RPBE ΔSCF on r²SCAN+rVV10 geometries run on clean TiN(100) slab, N atom (bonded to 2 C, and to Ti of the surface) of intact adsorbed pyridine, coverage 0.86 × 10¹⁴ cm⁻² (remark: not checked against measurements) finished: core-level N 1s binding-energy shift (relative to N bonded to 2 C in gaseous pyridine, after adding the adsorbate-free surface's work function) = -4.02 eV
transition-state theory on optB88-vdW//r²SCAN+rVV10 run on bare (110) face of tungsten, reaction HfCp(NMe2)3 → Hf(C5H5)(NMe2)2* + NMe2* (HfCp(NMe2)3 = (cyclopentadienyl)tris(dimethylamido)hafnium) at a full inhibitor layer of octylphosphonic acid (bound by OctPO3H2 → PC8H18O3* + ½ H2; 5.4 per nm²), less one molecule per cell,, 1.48 nm² slab cell, gas phase at 10 Pa (remark: not checked against measurements; a surface atom is drawn up, over an unknown barrier; from a constrained structure, not a true saddle; the final products' energy is unknown; the inhibitors move aside, over an unknown barrier; the reference layer relaxed to a lower form; with estimated vibrations) finished: log10 of the net rate per site in s⁻¹ at 150 °C, ignoring competing reactions = -105.6, log10 of the net rate per site in s⁻¹ at 250 °C, ignoring competing reactions = -86.8, log10 of the net rate per site in s⁻¹ at 350 °C, ignoring competing reactions = -74.0
PBEsol run on rutile TiO2 with 1 Al for Ti and 1 V for Ti in 8 formula units, lowest arrangement found, stress-free, space group P1, the ideal rutile cell's axes a ≤ b (remark: the same calculation in PBEsol on the r2SCAN+rVV10 structure missed its lab check) finished: ε_∞,aa = 6.45, optical dielectric constant along the b axis = 6.55, ε^∞_cc = 7.63
harmonic transition-state theory on optB88-vdW//rev-vdW-DF2 run on dissociation of adsorbed CH2CH(CH2)O into adsorbed CH2CHCH2 and O on Mo(110) (remark: the same calculation in rev-vdW-DF2 missed its lab check on barriers) finished: base-10 logarithm of the forward reaction rate constant in s⁻¹ at 200 °C = 12.5, base-10 logarithm of the forward reaction rate constant in s⁻¹ at 300 °C = 12.6, base-10 logarithm of the forward reaction rate constant in s⁻¹ at 400 °C = 12.7, log10 of the reverse rate coefficient in s⁻¹ per surface site at 300 °C, for unit coverages of the reacting species = -4.6
HSE06 (relaxed in HSE06) run on N on O's site in amorphous InGaZnO4 (cooled at 3 K/ps), at an O site originally bonded to Ga at 1.85 Å, Zn at 1.97 Å, Zn at 2.14 Å, In at 2.21 Å, Fermi level at the conduction band minimum, against ½N2 and ½O2 (remark: a learned potential made the glass; not checked against measurements, and a related check on crystals missed; one site in one model) finished: formation energy of the defect in the 0 charge state = 4.67 eV, formation energy of the defect in the -1 charge state = 3.67 eV
rev-vdW-DF2 run on SiH3OC(CH3)(CHC(CH3)(O)) adsorbed on Si-terminated CoSi2(111) (remark: a lower, chelated state may have been missed) finished: ΔE_ZPE,ads = -0.01 eV, net QTAIM charge on the adsorbate = -1.30 e, work function change upon adsorption at one adsorbate per 1.12 nm² = -0.61 eV, highest harmonic wavenumber of the adsorbate = 3045 1/cm
transition-state theory on optB88-vdW//r²SCAN+rVV10 run on non-crystalline SiO2 with 4.1 surface OH groups per square nanometer, reaction Ru(tmm)(CO)3 → Ru(tmm)(CO)2* + CO (Ru(tmm)(CO)3 = tricarbonyl(trimethylenemethane)ruthenium) at a full inhibitor layer of (3-aminopropyl)triethoxysilane (bound by APTES + H* → SiC7H18NO2* + C2H6O; 1.4 per nm²), less one molecule per cell,, 1.45 nm² slab cell, gas phase at 10 Pa (remark: not checked against measurements; one patch of a glass that a learned potential made; the slab has a lower form; with estimated vibrations) finished: log10 of the surface reaction rate constant relative to the adsorbed state, k in s⁻¹, T = 250 °C = -4.1
rev-vdW-DF2//r²SCAN+rVV10 run on non-crystalline TiO2 with 4.1 surface OH groups per square nanometer, tetrakis(dimethylamido)titanium adsorbed on a full inhibitor layer of bis(dimethylamino)dimethylsilane (bound by SiMe2(NMe2)2 + H* → SiC4H12N* + C2H7N; 2.0 per nm²), 1.46 nm² supercell (remark: not checked against measurements; one patch of a glass that a learned potential made) finished: E_ads of the molecule (negative = bound) = -0.77 eV
HSE06 run on V_O + N near the interface of a-Al2O3 on a-SiO2, 0.6 Å from interface 1 on the amorphous Al2O3 side (remark: one site in one model; this method missed its lab check) finished: isotropic part of the 14N hyperfine tensor at the atom with the largest spin, charge state +2 = 34.0 MHz
PBEsol run on single Ir adatom at an Ag-substituted A-type step of Ir(111), with every second edge atom replaced by Ag (remark: the adatom is metastable, as it's lower once it enters or rearranges the surface; the added element's arrangement is assumed) finished: step attachment energy at the ascending step edge, relative to the terrace (negative if bound to the step) = -1.205 eV
r²SCAN-D4//PBE0-D3(BJ) run on gas-phase reaction Sc(NEtMe)3 → ScH(NEtMe)2 + MeN=CHMe (remark: not checked against measurements) finished: ΔH_298K for the reaction = 182.5 kJ/mol
optB88-vdW//rev-vdW-DF2 run on the reaction Ru(acac)2(CO)2* + H* → Ru(acac)(CO)2* + Hacac* on Ru(0001) precovered with 5.0 H per nm², 1.59 nm² cell, Hacac: acetylacetone (enol), acac: acetylacetonate (remark: the same calculation in rev-vdW-DF2 missed its lab check on clean surfaces' barriers; the search may have missed a lower arrangement of the layer; only an estimate, as no saddle converged; the clean surface's cell may differ in width; the clean surface's value is doubtful) finished: ΔΔE_TS (covered − clean, each vs. gas phase) = 0.44 eV
PBEsol run on wurtzite Al0.67Sc0.33N with compensating vacancies on 2.08% of the cation sites and compensating vacancies on 2.08% of the N sites, stress-free, one quasi-random Al31Sc16N47 cell, uniform polarization reversal through the layered hexagonal structure (remark: not checked against measurements) finished: transition-state energy for polarization switching, relative to the initial polar state = 31.0 meV per formula unit, ΔE between final and initial polarization states, E_final − E_initial, with dopants kept on their original sites = -4.1 meV per formula unit
r²SCAN+rVV10 on rescaled rev-vdW-DF2 geometries run on Si-terminated NiSi2(111) slab with Pt substituted at one Si site 4.6 Å below the surface (remark: the same calculation in rev-vdW-DF2 missed its lab check on pure metals) finished: formation energy of substitutional Pt on the Si site (referenced to the elemental solids) = -0.55 eV
HSE06-D3(BJ)//r²SCAN+rVV10 with a ωB97M-V cluster correction run on Si(100)-(2×1), with one Cl on each dimer atom, etch step (*Si)2(*SiCl)Si• + NF3(g) → (*Si)2(*SiCl)SiF + NF2(g) (the dangling bond taking F from NF3), 1.18 nm² cell (remark: not checked against measurements) finished: adsorption energy of the pre-reaction complex (negative if exothermic) = -0.13 eV, reaction energy from separated reactants to separated products = -3.25 eV, energy change on forming the adsorbed products from the separated reactants = -3.36 eV, E_des of the gaseous product = 0.11 eV
r²SCAN+rVV10//rev-vdW-DF2 run on dissociation of adsorbed cyclo[CH(SiCl2)CHCHCHCH] into cyclo[CH(SiCl)CHCHCHCH]* and Cl* on Ni/Si-terminated NiSi(111) (remark: not checked against measurements) finished: reaction energy with each species adsorbed separately = -0.31 eV
r²SCAN run on HfO2 (P21/c), (001) surface, baddeleyite structure, axes a < b < c, β = 100°, 15.6 Å slab, cut between atomic planes 0.21 Å apart, with O outermost on both sides, reconstructed in a cell of 5.11 × 10.36 Å, on one of the slab's two faces, for the O atom 0.34 Å below the outermost atom finished: partial charge from Bader analysis = -1.26 e, shortest O-Hf interatomic distance = 1.942 angstrom
optB88-vdW//rev-vdW-DF2 run on the reaction CH3CH(CH3)NCH(O)CHNCH(CH3)CH3* → iPr-dad* + O* on Ni(111), iPr-dad: 1,4-diisopropyl-1,4-diazabutadiene (remark: not checked against measurements) finished: reaction energy with each species adsorbed separately = -0.95 eV
PBE0-D3(BJ)/SMD//B3LYP-D4 run on the aqueous cleavage of the Si-O bond of Si(OSiH3)(OH)2-OSiH3 (a cluster model of SiO2) by H3PO4 with H3O⁺, 3 further explicit waters, etchant at 1 mol/L, its parts already together, associative path (remark: this method missed its lab check; in ωB97M-V/SMD it lies below a neighboring minimum, so is no barrier from that side) finished: Gibbs energy ΔG of the Si–O bond-breaking transition state TS3 at 25 °C referenced to infinitely separated reactants = 63.5 kJ/mol
PBEsol on r²SCAN+rVV10 geometries run on W/o-Hf0.5Zr0.5O2/W stack in short circuit ((001)-oriented Pca2_1 film, (110)-oriented metal), 8 cation layers, chemically ordered alloy, body-centered cubic W strained into lattice match with the film, sharp-interface monodomain model, P relative to Fm-3m fluorite, top-interface N excess of 1/2 per terminating cation, polarized from bottom to top (remark: not checked against measurements) finished: top-interface n-type SBH change from its stoichiometric value = -0.03 eV
HISS + transition-state theory with r²SCAN prefactors run on oxygen vacancy in amorphous In–Ga–Zn–O (In:Ga:Zn = 2:1:2), number of atoms: 161, sample index: 1 (remark: a learned potential made the glass; not checked against measurements; corrected for the glass's own relaxation) finished: log D (base 10, D in cm²/s) for the +2 charge state at 100 °C = -20.7, log D (base 10, D in cm²/s) for the +2 charge state at 200 °C = -16.6, log D (base 10, D in cm²/s) for the +2 charge state at 300 °C = -13.9, log D (base 10, D in cm²/s) for the +2 charge state at 400 °C = -12.1
ωB97M-V//ωB97X-D3(BJ) run on gas-phase reaction RuO4 + SiH3OH → RuO3(OSiH3)(OH), second reactant: a molecular model of a lone silanol, in its smallest model; surface modeled: silica (remark: not checked against measurements; a species has a lower, rearranged form) finished: 298 K reaction enthalpy = 95.6 kJ/mol, reaction Gibbs energy Δ_rG at 100 °C and 1 bar = 155.5 kJ/mol, reaction Gibbs energy Δ_rG at 200 °C and 1 bar = 171.9 kJ/mol, reaction Gibbs energy Δ_rG at 300 °C and 1 bar = 188.2 kJ/mol, reaction Gibbs energy Δ_rG at 400 °C and 1 bar = 204.4 kJ/mol
LAK + Boltzmann transport with a constant mean free path run on Hf5CuPb3 (P6_3/mcm, no. 193), r2SCAN-optimized geometry (remark: not checked against measurements) finished: relative resistivity change in a transverse magnetic field (orbital effect, averaged over three axes, B times mean free path of 100 T nm) = 3.9 %, relative resistivity change in a transverse magnetic field (orbital effect, averaged over three axes, B times mean free path of 1000 T nm) = 66 %, orbital LMR at B × MFP = 100 T nm (mean of three axes) = 2.2 %, orbital LMR at B × MFP = 1000 T nm (mean of three axes) = 28 %
r²SCAN run on RuAl (Pm-3m), free-standing 1.05 nm thick (110) film, 5 atomic layers, 300 K, current along [1-10] (remark: not checked against measurements; magnetic here, unlike the bulk, perhaps spuriously; functionals differ widely on its moments) finished: G_ball/W = 12.5 G₀/nm, ballistic Landauer conductance per cross-sectional area G/A = 0.916 ×10¹⁵ S/m², conductance per unit cross section relative to bulk in the ballistic limit = 0.673, conductivity normalised by its bulk value at the same constant τ = 0.527, relative contribution of the majority spin channel to the total ballistic conductance = 41 %
r²SCAN+rVV10 run on NiCl2(10-14), reaction Ni* + Cl* + Hhfac(g) → Ni(hfac)* + HCl(g) at a top Ni atom (originally bonded to 5 Cl), 1.44 nm² cell (remark: not checked against measurements) finished: reaction energy of the ligand's uptake = 0.32 eV
harmonic transition-state theory on optB88-vdW//rev-vdW-DF2 run on SiCl3N(CH3)2* dissociation to N(CH3)2* + SiCl3* over the Ru/Si-terminated CsCl-type RuSi(110) slab (remark: the same calculation in rev-vdW-DF2 missed its lab check on barriers; only an estimate, as no saddle converged) finished: base-10 logarithm of the forward reaction rate constant in s⁻¹ at 200 °C = -1.2, base-10 logarithm of the forward reaction rate constant in s⁻¹ at 300 °C = 1.0, base-10 logarithm of the forward reaction rate constant in s⁻¹ at 400 °C = 2.5, log10 of the reverse rate coefficient in s⁻¹ per surface site at 300 °C, for unit coverages of the reacting species = -2.9, log10 of the fraction of gas-phase collisions with the surface that lead to reaction at 300 °C = -9.7
scalar-relativistic MP2 run on neutral Sc atom interacting with a neutral Au atom in vacuum, lowest state found, E(AB) − E(A) − E(B) (remark: not checked against measurements) finished: E_int at R = 1.6 Å = 8.983 eV, E_int at R = 1.8 Å = 1.969 eV, E_int at R = 2 Å = -1.118 eV, E_int at R = 2.2 Å = -2.452 eV
DD-PBE0 on HSE06 geometries run on alpha-Al2O3 (R-3c), N on O's site, charge +2, spin 1/2, about C1 symmetry, nucleus: Al with 6 O at 1.84 to 2.04 Å, 2.88 Å from the atom with the most spin finished: e²qQ/h of ²⁷Al = 6.36 MHz, spin density integrated over the atom's Voronoi cell = 0.008 electrons
HISS run on an O vacancy near the interface of Al2O3 on Si(001), 6.7 Å into the amorphous Al2O3 from interface 1, the upper (001) face of Si against Al2O3, at a site bonded to 3 Al (remark: one site in one model; a metastable level in HSE06; includes a wider rearrangement of the stack; not converged with the cell's size; a lower structure may be missing; the same calculation in HSE06 missed its lab check) finished: thermodynamic charge-state transition energy (+2/+1) from the top of the silicon valence band = 0.73 eV
PBEsol run on anatase TiO2 with 4 In for Ti and 4 Sb for Ti in 8 formula units, lowest arrangement found, stress-free (remark: the same calculation in r2SCAN+rVV10 missed its lab check; these methods wrongly put other TiO2 phases below rutile) finished: relative energy (rutile = 0) = 190.8 meV per formula unit
r²SCAN run on amorphous In-Ga mixed oxide with a molar In-to-Ga ratio of 1:5, In atom (with a share of the trapped electrons; neighbours O at 2.19, 2.24, 2.25 and 2.55 Å; nearest metal Ga at 2.64 Å; 3.01 Å from the defect) at interstitial H (charge -1; as a hydroxyl; nearest metals Ga at 2.5 Å, In at 2.5 Å, Ga at 2.5 Å, Ga at 2.8 Å and In at 2.9 Å) (remark: a learned potential made the glass; metals trap two of the electrons, and in HSE06 such forms are almost never as stable as charge +1) finished: change in atomic-sphere s occupancy Δn_s (same atom, with the defect minus without) = 0.28
ωB97M-V//ωB97X-D3(BJ) run on electron-impact cracking of TiI2 gas to TiI⁺ + I + 2e⁻ (remark: not checked against measurements; includes a large, rough spin-orbit shift) finished: thermodynamic threshold energy at 0 K = 10.34 eV